Simulation summary

* Fe2CuAl3 (P4/mmm): r2SCAN volume per atom 11.9 Å3/atom